compound, symmetry, case, functional, remark, result, lab value
B1 ScN, -, "(001)-oriented surface, 6.8 Å thick film", DFT (PBEsol), -, γ_surf 1.47 J m-2, -
rhombohedral Ge7Si, R3, "As-for-Si substitution, on 1 of 4 sublattice sites", PBEsol+D3(BJ), doubtful: it includes the strain energy of another functional's geometry, substitution energy E_sub 0.10 eV, -
AlB2N3, -, sheet, DFT (PBE), -, ionization potential 5.43 eV, -
15R-ZnS, -, "(11-20)-oriented surface, 7.6 Å thick film", DFT (PBEsol), -, ionization potential 6.15 eV, ZnS (phase not stated): ionisation energy 7.5 eV
hexagonal Ga2SeS, P-6m2, "Sb-for-Se substitution, on 1 of 8 sublattice sites", PBE+D3(BJ), -, unit cell dimension a 3.702 angstrom; cell length c 15.69 angstrom; average distance from the dopant site to its 3 nearest neighbors 2.644 angstrom; per-atom volume change ΔV/V0 0.648 %, -
Cr3Si-type Zr3Hg, -, "neutral N interstitial, supercell of 32 atoms", DFT (PBEsol), -, maximum atomic displacement in the host lattice 0.105 angstrom, -
monoclinic LuGaO3, C2/m, "neutral interstitial Ga, 30-atom cell, μi = μi(pure element)", DFT (PBE), doubtful: it includes the strain energy of another functional's geometry, ΔEf 3.36 eV, -
HgZn5S3Se3, P3m1, -, HSE06@PBE, -, calculated max. energy gap near EF 1.848 eV; calculated ε(lowest unoccupied) − ε(highest occupied) 1.848 eV, -
trigonal LuF3, P-3m1, "(10-10)-oriented surface, 6.6 Å thick film", HSE06@PBE, -, calculated smallest valence-to-conduction band gap at the same k-point 9.838 eV, -
lonsdaleite Ge, -, "(10-10)-oriented surface, H-terminated 6.9 Å slab", DFT (PBE), -, CBM depth below vacuum 3.51 eV, -
zinc-blende CdS, -, "(110)-oriented surface, 8.3 Å thick film", MACE-MPA-0 (machine-learned potential), -, γ_surf 0.32 J m-2, -
Co5NiP3, Amm2, -, DFT (PBE), -, calculated E_gap 0.00 eV, -
Cd4STe2Se, Pmm2, -, DFT (PBEsol), doubtful: it includes the strain energy of another functional's geometry, enthalpy of mixing ΔH_mix from the Pmm2 end members Cd4SSe3 and Cd4STe3 11.55 meV atom⁻¹, -
HfZr3O8, Pmm2, "neutral O vacancy (site 2 of 6), 24-atom cell, from the pure elements", DFT (PBE), doubtful: it includes the strain energy of another functional's geometry, ΔEf 5.69 eV, -
trigonal SnPt2Se6, P-3m1, "Cl-for-Se substitution (site 1 of 3), on 1 of 24 sublattice sites", r²SCAN+D3(BJ), -, density of states N(E) averaged over approximately EF ± 0.4 eV 0.164 states/eV per atom, -
orthorhombic SrCl2, Pnnm, "(100)-oriented surface, 16.5 Å thick film", BLYP, -, CBM depth below vacuum 2.27 eV, -
monoclinic FeNiCl4, C2/m, "2D form, 1-layer-thick film", rev-vdW-DF2, -, average nearest-neighbor distance 2.407 angstrom; thickness between the outermost atoms 2.752 angstrom; unit cell dimension a 3.466 angstrom; cell parameter along the b axis 6.041 angstrom, -
HfTiSn2S5Se3, Pm, -, r²SCAN+rVV10, doubtful: it includes the strain energy of another functional's geometry, enthalpy of mixing ΔH_mix from the Pm end members Ti2Sn2S5Se3 and Hf2Sn2S5Se3 -2.937 meV atom⁻¹, -
Cd4Zn2S3Se3, P3m1, "P substituting for S (site 2 of 3), 1 in 9", r2SCAN meta-GGA, -, unit cell dimension a 4.107 angstrom; cell length c 20.60 angstrom; average distance from the dopant site to its 4 nearest neighbors 2.490 angstrom; per-atom volume change ΔV/V0 -0.075 %, -
monoclinic Cd8SSe7, Pm, -, DFT (PBEsol), -, calculated max. energy gap near EF 0.644 eV; calculated ε(lowest unoccupied) − ε(highest occupied) 0.644 eV, -
Ti4Co4SbAs3, P-43m, "Nb substituting for Ti (site 1 of 2), 1 in 8", r²SCAN+SOC, doubtful: it includes the strain energy of another functional's geometry, substitution energy E_sub 1.46 eV, -
In2Ga3AlSb3As3, Cm, -, r2SCAN meta-GGA, -, ΔEf -0.31 eV per atom, -
monoclinic OsRuAl4, C2/m, "(100)-oriented surface, 8.4 Å thick film", PET-MAD-S 1.6+D3(BJ) (machine-learned potential), -, γ_surf 2.13 J m-2, -
CdZnO2, P-4m2, under -2.4% of biaxial strain in the (001) plane (on the ordered crystal's own axes), DFT (PBE), -, calculated ε(lowest unoccupied) − ε(highest occupied) 0.058 eV, -